Calculated properties

- Zn4GaAlAs2Se4 in C2: r²SCAN with spin-orbit coupling overall proportion of VBM spin polarization along one axis from r2SCAN 99 %, r²SCAN spin-splitting energy ΔE at the CBM 0.000 meV, coefficient of the k-linear term in the conduction-band-edge spin splitting calculated with r2SCAN 0.02 eV Å, Rashba contribution to the spin texture at the conduction band edge (r2SCAN) 0.00 %, valence-band-edge valley splitting calculated with r²SCAN 0.000 meV